Computed values

According to PBEsol ΔSCF on r2SCAN+rVV10 geometries, a surface Ru atom (bonded to 6 Al and 4 Ru, and to Cl of the adsorbate; 0.1 Å above the adsorbate-free surface's top heavy atom; one of 2 alike) beside intact adsorbed SiMeCl3 on clean RuAl(110) (coverage 1.00 per nm²) (remark: its lab check passed, but had no case like this; at best metastable, as a reacted form is lower) has a Ru 3d5/2 relative binding energy (substrate line set to zero) of 0.01 eV.